1. Fe$_4$S$_2$TeSe (P$\bar{6}$m2): AM05 (remark: doubtful: it includes the strain energy of another functional's geometry) heat of formation -0.12 eV per atom
2. Cu$_4$NF (P$\bar{4}$3m): PBEsol (remark: doubtful) heat of formation 0.09 eV per atom
3. Al$_{12}$CuAgIr$_2$ (P3m1): PET-MAD-S 1.6 (machine-learned potential) heat of formation -0.32 eV per atom
4. NbTi$_3$O$_8$ (Immm): PBE (remark: doubtful: it includes the strain energy of another functional's geometry) heat of formation -2.86 eV per atom